DFT-r2SCAN gives Zn5O4S (Cmc2_1) a ρ of 5.38 g/cm^3, an energy relative to the most stable decomposition products of 42 meV/atom and a cohesive energy per atom of 3.63 eV/atom.

r2SCAN+rVV10 predicts that In2MnCa2As2Te2 (P6_3/mmc) has a ρ of 5.23 g/cm^3, an energy relative to the most stable decomposition products of 85 meV/atom and a cohesive energy per atom of 3.66 eV/atom.